Computed values

hexafluoroacetylacetone (enol) adsorbed on bare α-MoO3(010) (molecularly adsorbed at 0.77 per nm²) was studied in RPBE-D3//r2SCAN+rVV10 (remark: not checked against measurements), where its adsorption energy, negative when adsorption is favourable equals -0.27 eV.

Na$_\text{i}$ in quartz (silica) [P3$_{2}$21] (overall spin moment 0 μB when the defect charge is +1, 1 μB when it is 0) was studied in HISS (remark: one charge is never the lowest (negative U); one vibration describes it poorly; from an extrapolated curve; such barriers missed their lab check, and real ones can be far lower), where its classical electron capture barrier at charge +1 from the configuration coordinate diagram equals 0.64 eV, its Marcus barrier height for electron trapping at the defect with charge +1 equals 0.56 eV and its Marcus barrier for hole capture in charge state 0 equals 1.69 eV.

Within HSE06 on r2SCAN geometries, an O atom (bonded to 3 In and 1 Zn; 3.05 Å from the defect) at interstitial H (charge +1; as a hydroxyl; nearest metals Zn at 2.3 Å, In at 2.6 Å, In at 2.6 Å, Zn at 2.6 Å and In at 3.0 Å) in amorphous 4:2:3 indium-gallium-zinc oxide (remark: such values missed their lab check; a learned potential made the glass; the structure isn't a minimum in HSE06; includes a lasting rearrangement of the glass) is found to have a ¹⁷O NMR quadrupolar coupling parameter C_Q of 3.74 MHz.

Within harmonic transition-state theory on RPBE//rev-vdW-DF2, the conversion of adsorbed Ru(CH$_{2}$CHCH$_{2}$)$_{2}$ and adsorbed oxygen into adsorbed Ru(CH$_{2}$CHCH$_{2}$)(CH$_{2}$CCH$_{2}$) and adsorbed OH on Ru(0001) (remark: the barrier may be far too high, as the path may not begin at the reactant's lowest pose) is found to have a log₁₀(k$_{1}$/s⁻¹), forward step, per site with θ = 1 for each adsorbed reactant, T = 200 °C of -2.6, a log₁₀(k$_{1}$/s⁻¹), forward step, per site with θ = 1 for each adsorbed reactant, T = 300 °C of 0.3, a log₁₀(k$_{1}$/s⁻¹), forward step, per site with θ = 1 for each adsorbed reactant, T = 400 °C of 2.3 and a common logarithm of the rate constant of the back reaction in s⁻¹ per site, at 300 °C and unit coverages of 2.8.

The reaction SiHCl(g) + H* → SiH2Cl* (insertion in a surface bond) at a surface Si atom on hydrogen-terminated 4H-SiC(11$\bar{2}$0) surface (cell cross-section 1.07 nm² parallel to the surface) was studied in r2SCAN+rVV10, where its q$_{B}$(reacting H, TS) equals -0.75 e.

Within rev-vdW-DF2, NH$_{3}$-covered Co(0001) (0.85 nm² of surface per periodic cell) (remark: not checked against measurements; at best metastable in rev-vdW-DF2) is found to have an average adsorption energy per adsorbate at a coverage of 7.1 nm⁻² (negative if bound) of -0.42 eV.

Within PBE0-D3(BJ), the gas-phase reaction Mo(iPr)F5 → MoF5 + iPr is found to have a bond dissociation energy at 298 K (as an enthalpy) of 100.3 kJ/mol and an entropy of reaction at 298 K and 1 bar of 206 J/(mol K).

Within r2SCAN meta-GGA, the Σ49 (9-14)[11-2] symmetric tilt grain boundary in bcc W is found to have a radius of the largest interstitial hole, to the nearest nucleus of 2.24 angstrom.

the gas-phase reaction Al(dmap)3 + H2O → Al(OH)(dmap)2 + Hdmap (dmap: 1-dimethylamino-2-propoxo) was studied in r2SCAN-D4//PBE0-D3(BJ) (remark: not checked against measurements; the barrier from the reactants' complex may be much higher), where its ΔH‡ (298 K), one step, relative to separated reactants equals 11.7 kJ/mol.

boron at the coincidence-lattice interface of iridium (111) with the oxygen-terminated (0001) face of α-quartz SiO$_{2}$ (one solute per 0.83 nm² of interface, lattice-matched at 13:4 surface cells with a 13.9° twist, mismatch strain of -0.4% and -0.4% taken up by SiO$_{2}$) was studied in RPBE (remark: the same calculation in r2SCAN missed its lab check; an idealized interface, with no sites tried inside the SiO2; the partner has distorted; a lower, rearranged form isn't counted; the fracture surfaces are metastable; the bare oxygen-rich face may have a lower form), where its Rice-Wang strengthening energy per solute atom (positive = strengthening, negative = embrittling), solute remaining on the Ir surface equals 1.83 eV.

Within r2SCAN meta-GGA, a regular O atom near the interface of amorphous HfO2 on amorphous In3GaZn2O8 (0.4 Å into the amorphous HfO2 from interface 1, total charge +1, reaction: O-H → H on another O, sought towards the channel's middle) (remark: one path at one site in one model; the start is hardly a minimum; only H's modes are counted, with one too many at the saddle; not checked against measurements) is found to have a ΔZPE of the forward barrier for H of -0.068 eV, a ΔE$_{ZPE}$‡ (forward, D) of -0.048 eV, a ΔZPE of the reverse barrier with hydrogen of -0.077 eV, a ΔZPE of the reverse barrier with deuterium of -0.054 eV, a change in reaction energy due to zero-point energy, for hydrogen of 0.009 eV and a difference in zero-point energy between products and reactants, with deuterium of 0.007 eV.

Within ωB97M-V//r2SCAN+rVV10, the reaction Mo(CO)6 → Mo(CO)5* + CO at a full inhibitor layer of ethanethiol (bound by EtSH + OH* → C2H5S* + H2O; 4.5 per nm²) on amorphous Al$_{2}$O$_{3}$ with 7.2 OH/nm² (cell footprint 1.11 nm²) (remark: not checked against measurements; from a constrained structure, not a true saddle; one patch of a glass that a learned potential made; the slab has a lower form) is found to have an apparent activation energy relative to the separated reactants of 2.24 eV and a reaction barrier from the adsorbed state of 2.79 eV.